| Crystal | Space group | Case | Theory | Remark | Result |
|---|---|---|---|---|---|
| Pb3CdSe3Te | R3m | - | TPSS | - | calculated largest energy gap near the Fermi level 0.669 eV; calculated HOMO-LUMO energy gap ΔE$_{HL}$ 0.669 eV |
| Ga2 Mg1 N4 Sn1 | Pmm2, No. 25 | - | DFT-PBEsol | - | volume per atom 13 Å^3/atom |
| Ni1 Sb7 Te6 | C2/m, No. 12 | closely spaced dopants | DFT-r2SCAN | doubtful: it includes the strain energy of another functional's geometry | binding energy E$_b$ of the defect pair (negative for attraction) -0.525 eV |
| Ni2 P3 V4 | Amm2, No. 38 | (0 1 0) surface plane, t$_{film}$ = 15.7 Å | DFT-PBEsol | - | vacuum work function 4.2 eV |